DFT results

LDA run on GaAlAs2 [Pmm2] finished: average volume per atom = 22 Å3/atom
r²SCAN run on In3Au6Nb2Ta [No. 65] finished: lowest Γ-point phonon frequency excluding acoustic modes (imaginary reported as negative) = 59.41 1/cm
DSH run on AlCd2NaS4 [No. 121] finished: calculated band-gap energy = 3.8 eV
PBEsol+D3(BJ) run on CuInS2 [I-42d], on the lattice of CuInSe2 finished: calculated band-gap energy = 0.0 eV [experiment: unstrained CuInS2 (tetragonal, I-42d): band gap 1.5 eV (direct)]
HSE run on CuTiHf [No. 107], under uniaxial strain of -3% in the [100] direction finished: calculated band-gap energy = 0.0 eV
GGA-PBEsol run on LiNa2Sb [No. 216] finished: bulk modulus K = 26 GPa
MS1 run on ordered Sc0.25In0.25Al0.5N [No. 82] finished: conduction-band effective mass = 0.30 m₀
GGA-PBEsol run on Cs3H2F [No. 71], (001)-plane biaxial strain: +1.5% finished: ΔE vs. the undeformed cell = 1.072 meV/atom, average of the two in-plane principal stresses (tension taken as positive) = 0.390 GPa